ωB97M-V/SMD//B3LYP-D4 predicts that the breaking of the Si-N bond of the SiN_x model cluster Si(NHSiH₃)₃-NH₂ by the HF/H₃O⁺ pair in water (3 more waters included explicitly, 1 mol dm⁻³ etchant with its components already associated, proceeds associatively) (remark: this method missed its lab check) has a reactant-complex free energy at 25 °C, referenced to the free reactants of -32.6 kJ mol⁻¹, a free energy of TS1 with respect to the isolated reactants at 25 °C (Si–F formation with 2 H transfers) of -7.2 kJ mol⁻¹, a ΔG of the first intermediate (adduct) vs. separated reactants at 25 °C of -57.4 kJ mol⁻¹, a G_rel of the 2nd TS (H transfer, 25 °C, reference: reactants at infinite separation) of -54.4 kJ mol⁻¹, a ΔG(IM2) relative to isolated reactants (adduct, T = 25 °C) of -79.0 kJ mol⁻¹ and a Gibbs energy ΔG of the Si–N bond-breaking transition state TS3 at 25 °C referenced to infinitely separated reactants of -38.4 kJ mol⁻¹. ωB97M-V/C-PCM//B3LYP-D4 predicts that the aqueous cleavage of the Si-O bond of Si(OH)2-O in the ring Si(OH)2O(SiH2O)4 (a cluster model of SiO2) by acid hydrolysis with H3O⁺ (3 further explicit waters, etchant at 1 mol/L, associative path) (remark: this method missed its lab check; probably too high, as the hydronium must stay beside the bond) has a reactant-complex free energy at 25 °C, referenced to the free reactants of 31.0 kJ mol⁻¹, a relative Gibbs energy of TS1 (Si-O formation, 25 °C, separated reactants taken as zero) of 81.0 kJ mol⁻¹, a ΔG of the first intermediate (adduct) vs. separated reactants at 25 °C of 84.6 kJ mol⁻¹, a G_rel of the 2nd TS (H transfer, 25 °C, reference: reactants at infinite separation) of 91.8 kJ mol⁻¹, a ΔG(IM2) relative to isolated reactants (adduct, T = 25 °C) of 83.9 kJ mol⁻¹ and a ΔG‡(TS3) relative to separated reactants (Si–O scission + 2 H transfers, 25 °C) of 94.5 kJ mol⁻¹. LC-ωPBE-D3(BJ)/SMD//B3LYP-D4 predicts that the aqueous cleavage of the Ge-O bond of Ge(OH)3-OSiH3 (a cluster model of SiGe's oxide) by water (helped by NH3) (3 additional explicit water molecules, 1 M etchant, associative mechanism) (remark: this method missed its lab check) has a reactant-complex free energy at 25 °C, referenced to the free reactants of 26.2 kJ mol⁻¹, a ΔG‡(TS1) vs. separated reactants (Ge–O formation + H transfer, 25 °C) of 33.2 kJ mol⁻¹, a ΔG(separated reactants → intermediate adduct) at 25 °C of 12.4 kJ mol⁻¹, a G_rel(TS2) at 25 °C (Ge–O bond rupture, isolated reactants = 0) of 42.5 kJ mol⁻¹ and a ΔG of the product complex vs. separated reactants (25 °C) of 19.2 kJ mol⁻¹. LC-ωPBE-D3(BJ)/SMD//B3LYP-D4 predicts that the aqueous oxidation of the Si-C bond of Si(OH)3-CH3 (a cluster model of a low-k organosilicate) by H2O2 with F⁻ (3 more explicit waters, c(etchant) = 1 mol/L, etchant preassembled, oxidation in multiple steps) (remark: this method missed its lab check) has a reactant-complex free energy at 25 °C, referenced to the free reactants of 9.6 kJ mol⁻¹, a ΔG‡(TS1) vs. separated reactants (Si–O formation + H transfer, 25 °C) of 76.7 kJ mol⁻¹, a ΔG(separated reactants → intermediate adduct) at 25 °C of 66.1 kJ mol⁻¹, a Gibbs energy of the second transition state relative to the separated reactants (C-O forms, Si-C breaks, O-O breaks and H transfer, 25 °C) of 192.0 kJ/mol and a ΔG of the product complex vs. separated reactants (25 °C) of -321.7 kJ mol⁻¹. PBE0-D3(BJ)/SMD//B3LYP-D4 predicts that aqueous Si–Si bond cleavage in Si(OH)₃-SiH₃ (a cluster model of silicon) by H2O with the assistance of NH₃ (3 additional explicit water molecules, 1 M etchant, associative mechanism) (remark: this method missed its lab check) has a reactant-complex free energy at 25 °C, referenced to the free reactants of 5.3 kJ mol⁻¹, a relative Gibbs energy of TS1 (Si-O formation, 25 °C, separated reactants taken as zero) of 60.1 kJ mol⁻¹, a ΔG of the first intermediate (adduct) vs. separated reactants at 25 °C of 45.4 kJ mol⁻¹, a free energy of the second transition state (Si–Si bond breaking) with respect to the isolated reactants at 25 °C of 51.5 kJ mol⁻¹, a ΔG(IM2) relative to isolated reactants (bond cleaved, new group on central atom, T = 25 °C) of 18.4 kJ mol⁻¹ and a relative Gibbs energy of the third transition state (hydrogen transfer, 25 °C, separated reactants = 0) of 20.6 kJ mol⁻¹. ωB97M-V/C-PCM//B3LYP-D4 gives the aqueous cleavage of the Sn-O bond of Sn(OH)3-OIn(OH)2(H2O) (a cluster model of an oxide of In, Ga, Zn or Sn, such as IGZO or ITO) by oxalic acid (plus 3 explicit H2O, etchant conc. 1 M, route beginning with attachment of the incoming group to the metal) (remark: this method missed its lab check; includes the metal's uptake of water; the metal may hold too few waters; forms with a further bridge, which can be much lower, were left out) a reactant-complex free energy at 25 °C, referenced to the free reactants of 1.9 kJ mol⁻¹, a free energy at 25 °C of the intermediate with the bond unbroken and a new non-aqua ligand on the metal centre, relative to the isolated reactants of -63.9 kJ mol⁻¹, a G_rel(TS2) at 25 °C (Sn–O bond rupture, isolated reactants = 0) of 11.0 kJ mol⁻¹ and a ΔG of the product complex vs. separated reactants (25 °C) of -2.0 kJ mol⁻¹. LC-ωPBE-D3(BJ)/SMD//B3LYP-D4 predicts that the aqueous cleavage of the Si-O bond of Si(OH)2-O in the ring Si(OH)2O(SiH2O) (a cluster model of strained SiO2) by water (in neat water with 3 additional explicit waters, associative route) (remark: this method missed its lab check) has a reactant-complex free energy at 25 °C, referenced to the free reactants of 9.0 kJ mol⁻¹, a relative Gibbs energy of TS1 (Si-O formation, 25 °C, separated reactants taken as zero) of 23.9 kJ mol⁻¹, a ΔG of the first intermediate (adduct) vs. separated reactants at 25 °C of 1.5 kJ mol⁻¹, a ΔG(IM2) relative to isolated reactants (adduct, T = 25 °C) of 18.2 kJ mol⁻¹, a Gibbs energy ΔG of the Si–O bond-breaking transition state TS3 at 25 °C referenced to infinitely separated reactants of 32.4 kJ mol⁻¹ and a ΔG of the product complex vs. separated reactants (25 °C) of -84.8 kJ mol⁻¹. ωB97M-V/C-PCM//B3LYP-D4 gives the aqueous cleavage of the Zn-O bond of Zn(OH)(H2O)2-OGa(OH)2(H2O) (a cluster model of an oxide of In, Ga, Zn or Sn, such as IGZO or ITO) by water (3 further explicit waters, in pure water, hydrolysis) (remark: this method missed its lab check; includes the metal's uptake of water; the metal may hold too few waters; forms with a further bridge, which can be much lower, were left out) a reactant-complex free energy at 25 °C, referenced to the free reactants of -9.7 kJ mol⁻¹, a transition-state Gibbs energy with respect to the separated reactants (Zn–O scission, 25 °C) of 28.6 kJ mol⁻¹ and a ΔG of the product complex vs. separated reactants (25 °C) of 3.3 kJ mol⁻¹. r2SCAN-D4/SMD//B3LYP-D4 gives the aqueous oxidation of the Ge-Si bond of GeF3-SiH3 (a cluster model of SiGe) by H2O2 (3 further explicit waters, etchant at 1 mol/L, multistep oxidation) (remark: this method missed its lab check) a reactant-complex free energy at 25 °C, referenced to the free reactants of 17.3 kJ mol⁻¹, a ΔG of INT relative to isolated reactants at 25 °C (bond broken, vacated site empty) of -51.6 kJ mol⁻¹, a Gibbs energy of the second transition state relative to the separated reactants (Ge-O forms, O-O breaks and H transfer, 25 °C) of -38.7 kJ/mol and a ΔG of the product complex vs. separated reactants (25 °C) of -449.6 kJ mol⁻¹. r2SCAN-D4/SMD//B3LYP-D4 gives aqueous-phase Si–C scission by OH⁻ in the SiF₃-CH(SiH₃)₂ cluster model of SiC or SiCO (3 additional explicit water molecules, 1 M etchant, associative mechanism) (remark: this method missed its lab check) a reactant-complex free energy at 25 °C, referenced to the free reactants of 30.2 kJ mol⁻¹, a ΔG of the first intermediate (adduct) vs. separated reactants at 25 °C of -59.0 kJ mol⁻¹, a Gibbs energy of the second transition state relative to the separated reactants (Si-C breaks, 25 °C) of 53.9 kJ/mol, a ΔG(IM2) relative to isolated reactants (bond cleaved, new group on central atom, T = 25 °C) of 26.8 kJ mol⁻¹ and a ΔG of the product complex vs. separated reactants (25 °C) of -142.8 kJ mol⁻¹. ωB97M-V/C-PCM//B3LYP-D4 predicts that the aqueous cleavage of the Ge-H bond of Ge(SiH3)F2-H (a cluster model of SiGe) by water (3 further explicit waters, in pure water, associative path) (remark: this method missed its lab check) has a reactant-complex free energy at 25 °C, referenced to the free reactants of 18.6 kJ mol⁻¹, a ΔG‡(TS1) vs. separated reactants (Ge–O formation + H transfer, 25 °C) of 60.0 kJ mol⁻¹, a ΔG(separated reactants → intermediate adduct) at 25 °C of 40.2 kJ mol⁻¹, a free energy of the second transition state (Ge–H bond breaking and hydrogen transfer) with respect to the isolated reactants at 25 °C of 118.7 kJ mol⁻¹ and a ΔG of the product complex vs. separated reactants (25 °C) of -2.0 kJ mol⁻¹. ωB97M-V/C-PCM//B3LYP-D4 predicts that the aqueous cleavage of the Si-Ge bond of SiH-Ge at a corner of a ten-atom cage cut from silicon and capped with H, as on a (111) face, with Si elsewhere (a cluster model of SiGe) by OH⁻ (3 additional explicit water molecules, 1 M etchant, direct pathway without adduct formation) (remark: this method missed its lab check) has a reactant-complex free energy at 25 °C, referenced to the free reactants of 41.2 kJ mol⁻¹, a Gibbs free energy of the first transition state (Si–O formation, Si–Ge cleavage and H transfer) relative to the separated reactants at 25 °C of 48.5 kJ mol⁻¹, a relative Gibbs energy ΔG of the intermediate (bond cleaved, incoming group bound to the central atom, 25 °C, separated reactants as zero) of -2.7 kJ mol⁻¹, a G_rel of the 2nd TS (H transfer, 25 °C, reference: reactants at infinite separation) of 33.8 kJ mol⁻¹ and a ΔG of the product complex vs. separated reactants (25 °C) of -33.3 kJ mol⁻¹. r2SCAN-D4/SMD//B3LYP-D4 gives the reaction in which aqueous F⁻ cleaves the Ge-H bond of GeH₃-H (3 additional explicit water molecules, 1 M etchant, direct pathway without adduct formation) (remark: this method missed its lab check) a reactant-complex free energy at 25 °C, referenced to the free reactants of 29.3 kJ mol⁻¹, a Gibbs energy of activation Δ‡G from separated reactants (germanium–fluorine bond formation, germanium–hydrogen bond cleavage and hydrogen transfer, T = 25 °C) of 151.9 kJ mol⁻¹ and a ΔG of the product complex vs. separated reactants (25 °C) of 39.4 kJ mol⁻¹. LC-ωPBE-D3(BJ)/SMD//B3LYP-D4 predicts that aqueous Si–Si bond cleavage in Si(SiH₃)₂(OH)-SiH₃ (a cluster model of silicon) by H2O with the assistance of NH₃ (3 additional explicit water molecules, 1 M etchant, associative mechanism) (remark: this method missed its lab check) has a reactant-complex free energy at 25 °C, referenced to the free reactants of 16.5 kJ mol⁻¹, a ΔG‡(TS1) vs. separated reactants (Si–O formation + H transfer, 25 °C) of 68.0 kJ mol⁻¹, a ΔG of the first intermediate (adduct) vs. separated reactants at 25 °C of 59.6 kJ mol⁻¹, a ΔG(IM2) relative to isolated reactants (bond cleaved, new group on central atom, T = 25 °C) of 53.7 kJ mol⁻¹, a relative Gibbs energy of the third transition state (hydrogen transfer, 25 °C, separated reactants = 0) of 51.9 kJ mol⁻¹ and a ΔG of the product complex vs. separated reactants (25 °C) of -62.8 kJ mol⁻¹. PBE0-D3(BJ)/SMD//B3LYP-D4 gives the aqueous cleavage of the Ti-N bond of Ti(NH2)3-NHTi(NH2)3 (a cluster model of a nitrogen-rich nitride of Ti) by OH⁻ (hydrolytic pathway, 1 M etchant, 3 added explicit waters) (remark: this method missed its lab check; includes the metal's uptake of water; the metal may hold too few waters; forms with a further bridge, which can be much lower, were left out) a reactant-complex free energy at 25 °C, referenced to the free reactants of -281.9 kJ mol⁻¹, a transition-state Gibbs energy with respect to the separated reactants (Ti–N scission, 25 °C) of -257.1 kJ mol⁻¹ and a ΔG of the product complex vs. separated reactants (25 °C) of -276.0 kJ mol⁻¹. PBE0-D3(BJ)/SMD//B3LYP-D4 predicts that NH₃-facilitated water attack on cluster-modeled SiO₂ (Si(OH)₃-OSi(OH)₃) with Si-O bond rupture in an aqueous medium (3 additional explicit water molecules, 1 M etchant, associative mechanism) (remark: this method missed its lab check) has a reactant-complex free energy at 25 °C, referenced to the free reactants of -10.2 kJ mol⁻¹, a ΔG‡(TS1) vs. separated reactants (Si–O formation + H transfer, 25 °C) of 43.1 kJ mol⁻¹, a ΔG(separated reactants → intermediate adduct) at 25 °C of 33.6 kJ mol⁻¹, a G_rel(TS2) at 25 °C (Si–O bond rupture, isolated reactants = 0) of 50.7 kJ mol⁻¹ and a ΔG of the product complex vs. separated reactants (25 °C) of 5.5 kJ mol⁻¹. r2SCAN-D4/SMD//B3LYP-D4 predicts that the wet-etch step in which the Si-O bond of the SiGe oxide model Si(OH)₃-OGe(OH)₃ is acid-hydrolyzed with aqueous H₃O⁺ (3 additional explicit water molecules, 1 M etchant, associative mechanism) (remark: this method missed its lab check; probably too high, as the hydronium must stay beside the bond) has a reactant-complex free energy at 25 °C, referenced to the free reactants of 15.3 kJ mol⁻¹, a ΔG‡(TS1) vs. separated reactants (Si–O formation + H transfer, 25 °C) of 72.6 kJ mol⁻¹, a ΔG of the first intermediate (adduct) vs. separated reactants at 25 °C of 72.9 kJ mol⁻¹, a ΔG(IM2) relative to isolated reactants (adduct, T = 25 °C) of 79.5 kJ mol⁻¹ and a ΔG of the product complex vs. separated reactants (25 °C) of 31.4 kJ mol⁻¹. ωB97M-V/C-PCM//B3LYP-D4 predicts that the aqueous cleavage of the Si-Si bond of Si(OH)3-SiH3 (a cluster model of silicon) by F⁻ with NH4⁺ (3 further explicit waters, etchant at 1 mol/L, its parts already together, associative path) (remark: this method missed its lab check) has a reactant-complex free energy at 25 °C, referenced to the free reactants of 9.6 kJ mol⁻¹, a relative Gibbs energy of TS1 (Si-F formation, 25 °C, separated reactants taken as zero) of 40.3 kJ mol⁻¹, a ΔG of the first intermediate (adduct) vs. separated reactants at 25 °C of 19.4 kJ mol⁻¹, a free energy of the second transition state (Si–Si bond breaking) with respect to the isolated reactants at 25 °C of 48.6 kJ mol⁻¹, a ΔG(IM2) relative to isolated reactants (bond cleaved, new group on central atom, T = 25 °C) of 24.1 kJ mol⁻¹ and a relative Gibbs energy of the third transition state (hydrogen transfer, 25 °C, separated reactants = 0) of 25.1 kJ mol⁻¹. LC-ωPBE-D3(BJ)/SMD//B3LYP-D4 gives HF₂⁻-mediated Si–N bond scission in the SiCN model cluster Si(CH₃)(NH₂)₂-NHSiH₃ in water (3 additional explicit water molecules, 1 M etchant, associative mechanism) (remark: this method missed its lab check) a reactant-complex free energy at 25 °C, referenced to the free reactants of 18.1 kJ mol⁻¹, a relative Gibbs energy of TS1 (Si-F formation, 25 °C, separated reactants taken as zero) of 37.3 kJ mol⁻¹, a ΔG of the first intermediate (adduct) vs. separated reactants at 25 °C of -21.4 kJ mol⁻¹, a ΔG(IM2) relative to isolated reactants (adduct, T = 25 °C) of 52.6 kJ mol⁻¹, a ΔG(separated reactants → adduct IM3) at 25 °C of 12.0 kJ mol⁻¹ and a Gibbs free energy change at 25 °C on going from the separated reactants to transition state 4 (breaking of the Si-N bond) of 24.0 kJ mol⁻¹. LC-ωPBE-D3(BJ)/SMD//B3LYP-D4 predicts that the wet chemical oxidation of the Si-Si bond in silicon (cluster model SiH₂(OH)-Si(SiH₃)₃) by aqueous HO₂⁻ (3 more waters included explicitly, 1 mol dm⁻³ etchant, oxidation proceeds stepwise) (remark: this method missed its lab check) has a reactant-complex free energy at 25 °C, referenced to the free reactants of -15.3 kJ mol⁻¹, a relative Gibbs energy of TS1 (Si-O formation, 25 °C, separated reactants taken as zero) of 24.7 kJ mol⁻¹, a ΔG(separated reactants → intermediate adduct) at 25 °C of -2.4 kJ mol⁻¹, a ΔG‡ of TS2 measured from the separated reactants at 25 °C (Si–O formation with Si–Si and O–O scission) of 35.2 kJ mol⁻¹ and a ΔG of the product complex vs. separated reactants (25 °C) of -501.2 kJ mol⁻¹. PBE0-D3(BJ)/SMD//B3LYP-D4 gives the aqueous cleavage of the Si-O bond of Si(OSiH3)2(OH)-OSiH3 (a cluster model of SiO2) by H2PO4⁻ (3 further explicit waters, etchant at 1 mol/L, associative path) (remark: this method missed its lab check) a reactant-complex free energy at 25 °C, referenced to the free reactants of 6.8 kJ mol⁻¹, a relative Gibbs energy of TS1 (Si-O formation, 25 °C, separated reactants taken as zero) of 48.9 kJ mol⁻¹, a ΔG(separated reactants → intermediate adduct) at 25 °C of 34.8 kJ mol⁻¹, a G(TS2) − G(separated reactants) for Si–O bond breaking with H transfer at 25 °C of 55.9 kJ mol⁻¹ and a ΔG of the product complex vs. separated reactants (25 °C) of 16.5 kJ mol⁻¹. PBE0-D3(BJ)/SMD//B3LYP-D4 gives the H₃PO₄-aided reaction of Si(NH₂)₂F-NHSiH₃ (SiN cluster model) with liquid water to break the Si-N bond (3 additional explicit water molecules, 1 M etchant, associative mechanism) (remark: this method missed its lab check) a reactant-complex free energy at 25 °C, referenced to the free reactants of 5.8 kJ mol⁻¹, a relative Gibbs energy of TS1 (Si-O formation, 25 °C, separated reactants taken as zero) of 18.7 kJ mol⁻¹, a ΔG of the first intermediate (adduct) vs. separated reactants at 25 °C of -21.9 kJ mol⁻¹, a G(TS2, 2 H transfers) − G(separated reactants) at 25 °C of -16.9 kJ mol⁻¹, a ΔG(IM2) relative to isolated reactants (adduct, T = 25 °C) of -62.6 kJ mol⁻¹ and a relative Gibbs energy of the third transition state (Si-O bond formation, 25 °C, separated reactants = 0) of -37.3 kJ mol⁻¹. r2SCAN-D4/SMD//B3LYP-D4 predicts that the aqueous cleavage of the Si-O bond of SiH(OH)2-OSiH3 (a cluster model of hydrogen silsesquioxane) by HF with H3O⁺ (3 further explicit waters, etchant at 1 mol/L, its parts already together, associative path) (remark: this method missed its lab check) has a reactant-complex free energy at 25 °C, referenced to the free reactants of 24.7 kJ mol⁻¹, a ΔG‡(TS1) vs. separated reactants (Si–F formation + H transfer, 25 °C) of 56.3 kJ mol⁻¹, a ΔG of the first intermediate (adduct) vs. separated reactants at 25 °C of 38.1 kJ mol⁻¹, a G_rel of the 2nd TS (H transfer, 25 °C, reference: reactants at infinite separation) of 39.8 kJ mol⁻¹, a ΔG(IM2) relative to isolated reactants (adduct, T = 25 °C) of 39.0 kJ mol⁻¹ and a ΔG of the product complex vs. separated reactants (25 °C) of 11.4 kJ mol⁻¹. r2SCAN-D4/SMD//B3LYP-D4 predicts that the aqueous cleavage of the Ge-O bond of Ge(GeH3)3-OH (a cluster model of germanium) by F⁻ (3 additional explicit water molecules, 1 M etchant, associative mechanism) (remark: this method missed its lab check) has a reactant-complex free energy at 25 °C, referenced to the free reactants of 22.5 kJ mol⁻¹, a ΔG(separated reactants → intermediate adduct) at 25 °C of 44.6 kJ mol⁻¹, a G(TS2) − G(separated reactants) for Ge–O bond breaking with H transfer at 25 °C of 67.4 kJ mol⁻¹ and a ΔG of the product complex vs. separated reactants (25 °C) of 55.7 kJ mol⁻¹. PBE0-D3(BJ)/SMD//B3LYP-D4 gives aqueous-phase OH⁻ attack cleaving the Zr–N linkage of the Zr(OH)₃-NH₂ cluster representing an oxidized zirconium nitride surface (hydrolytic pathway, 1 M etchant, 3 added explicit waters) (remark: this method missed its lab check; includes the metal's uptake of water; the metal may hold too few waters) a reactant-complex free energy at 25 °C, referenced to the free reactants of -104.3 kJ mol⁻¹, a transition-state Gibbs energy with respect to the separated reactants (Zr–N scission, 25 °C) of -67.4 kJ mol⁻¹ and a ΔG of the product complex vs. separated reactants (25 °C) of -92.3 kJ mol⁻¹. r2SCAN-D4/SMD//B3LYP-D4 predicts that Si–Ge bond cleavage in Si(GeH₃)₂F-GeH₃ (a cluster model of SiGe) by HF in aqueous solution (3 additional explicit water molecules, 1 M etchant, associative mechanism) (remark: this method missed its lab check) has a reactant-complex free energy at 25 °C, referenced to the free reactants of 31.2 kJ mol⁻¹, a free energy of TS1 with respect to the isolated reactants at 25 °C (Si–F formation with 2 H transfers) of 30.8 kJ mol⁻¹, a ΔG(separated reactants → intermediate adduct) at 25 °C of 30.6 kJ mol⁻¹, a G(TS2) − G(separated reactants) for Si–Ge bond breaking with H transfer at 25 °C of 76.8 kJ mol⁻¹ and a ΔG of the product complex vs. separated reactants (25 °C) of -46.5 kJ mol⁻¹. r2SCAN-D4/SMD//B3LYP-D4 predicts that Si-N bond breaking by aqueous N(CH₃)₄⁺/OH⁻ etchant in the Si nitride model cluster Si(OH)₃-N(SiH₃)₂ (3 more waters included explicitly, 1 mol dm⁻³ etchant with its components already associated, proceeds associatively) (remark: this method missed its lab check) has a reactant-complex free energy at 25 °C, referenced to the free reactants of -26.3 kJ mol⁻¹, a relative Gibbs energy of TS1 (Si-O formation, 25 °C, separated reactants taken as zero) of 32.3 kJ mol⁻¹, a ΔG(separated reactants → intermediate adduct) at 25 °C of 6.0 kJ mol⁻¹, a G(TS2) − G(separated reactants) for Si–N bond breaking with H transfer at 25 °C of 40.7 kJ mol⁻¹ and a ΔG of the product complex vs. separated reactants (25 °C) of -50.9 kJ mol⁻¹. LC-ωPBE-D3(BJ)/SMD//B3LYP-D4 predicts that the aqueous cleavage of the Si-O bond of Si(NHSiH3)2(OH)-OSiH3 (a cluster model of silicon oxynitride) by OH⁻ (3 further explicit waters, etchant at 1 mol/L, associative path) (remark: this method missed its lab check) has a reactant-complex free energy at 25 °C, referenced to the free reactants of 3.9 kJ mol⁻¹, a relative Gibbs energy of TS1 (Si-O formation, 25 °C, separated reactants taken as zero) of 45.8 kJ mol⁻¹, a ΔG(separated reactants → intermediate adduct) at 25 °C of 7.7 kJ mol⁻¹, a G_rel(TS2) at 25 °C (Si–O bond rupture, isolated reactants = 0) of 44.0 kJ mol⁻¹ and a ΔG of the product complex vs. separated reactants (25 °C) of 0.7 kJ mol⁻¹. PBE0-D3(BJ)/SMD//B3LYP-D4 predicts that the aqueous cleavage of the Si-O bond of Si(CH2SiH3)(OH)2-OSiH3 (a cluster model of a low-k film or a silane's monolayer) by H3PO4 (3 additional explicit water molecules, 1 M etchant, associative mechanism) (remark: this method missed its lab check) has a reactant-complex free energy at 25 °C, referenced to the free reactants of 8.5 kJ mol⁻¹, a relative Gibbs energy of TS1 (Si-O formation, 25 °C, separated reactants taken as zero) of 61.1 kJ mol⁻¹, a ΔG of the first intermediate (adduct) vs. separated reactants at 25 °C of 56.4 kJ mol⁻¹, a G_rel of the 2nd TS (H transfer, 25 °C, reference: reactants at infinite separation) of 62.7 kJ mol⁻¹, a ΔG(IM2) relative to isolated reactants (adduct, T = 25 °C) of 62.8 kJ mol⁻¹ and a ΔG‡(TS3) relative to separated reactants (Si–O scission + 2 H transfers, 25 °C) of 78.4 kJ mol⁻¹. ωB97M-V/SMD//B3LYP-D4 predicts that the aqueous cleavage of the Si-H bond of SiH2(SiH3)-H (a cluster model of silicon) by OH⁻ (3 further explicit waters, etchant at 1 mol/L, associative path) (remark: this method missed its lab check) has a reactant-complex free energy at 25 °C, referenced to the free reactants of 28.8 kJ mol⁻¹, a relative Gibbs energy of TS1 (Si-O formation, 25 °C, separated reactants taken as zero) of 49.5 kJ mol⁻¹, a ΔG of the first intermediate (adduct) vs. separated reactants at 25 °C of 37.5 kJ mol⁻¹, a G_rel(TS2) at 25 °C (Si–H bond rupture, isolated reactants = 0) of 64.9 kJ mol⁻¹, a ΔG(IM2) relative to isolated reactants (bond cleaved, new group on central atom, T = 25 °C) of 52.3 kJ mol⁻¹ and a ΔG of the product complex vs. separated reactants (25 °C) of -59.8 kJ mol⁻¹. r2SCAN-D4/SMD//B3LYP-D4 gives the aqueous cleavage of the Zr-O bond of Zr(OH)3-OZr(OH)3 (a cluster model of ZrO2) by Cl⁻ (3 further explicit waters, etchant at 1 mol/L, a path on which the metal first binds the new group) (remark: this method missed its lab check; includes the metal's uptake of water; the metal may hold too few waters; forms with a further bridge, which can be much lower, were left out) a reactant-complex free energy at 25 °C, referenced to the free reactants of -60.1 kJ mol⁻¹, a relative Gibbs energy of TS1 (Zr-Cl formation, 25 °C, separated reactants taken as zero) of -40.6 kJ mol⁻¹, a free energy at 25 °C of the intermediate with the bond unbroken and a new non-aqua ligand on the metal centre, relative to the isolated reactants of -71.1 kJ mol⁻¹, a G_rel(TS2) at 25 °C (Zr–O bond rupture, isolated reactants = 0) of -24.4 kJ mol⁻¹ and a ΔG of the product complex vs. separated reactants (25 °C) of -32.0 kJ mol⁻¹. r2SCAN-D4/SMD//B3LYP-D4 gives Si–Ge bond cleavage in Si(GeH₃)(OH)₂-GeH₃ (SiGe cluster model) by HF with HCl in aqueous solution (3 more waters included explicitly, 1 mol dm⁻³ etchant with its components already associated, proceeds associatively) (remark: this method missed its lab check) a reactant-complex free energy at 25 °C, referenced to the free reactants of 12.6 kJ mol⁻¹, a ΔG‡(TS1) vs. separated reactants (Si–F formation + H transfer, 25 °C) of 61.7 kJ mol⁻¹, a ΔG of the first intermediate (adduct) vs. separated reactants at 25 °C of 50.6 kJ mol⁻¹, a G_rel(TS2) at 25 °C (Si–Ge bond rupture, isolated reactants = 0) of 69.0 kJ mol⁻¹, a ΔG(IM2) relative to isolated reactants (bond cleaved, new group on central atom, T = 25 °C) of 52.0 kJ mol⁻¹ and a ΔG of the product complex vs. separated reactants (25 °C) of -89.3 kJ mol⁻¹.